Computed values

Crystal & Space group & Method & Wavenumber of the lowest-lying optical phonon at the Brillouin zone centre (negative if imaginary) [cm⁻¹] \\
\hline
ordered Sn0.6Si0.3Ge0.1 & R3m, no. 160 & GFN1-xTB (tight binding) & 17.77 \\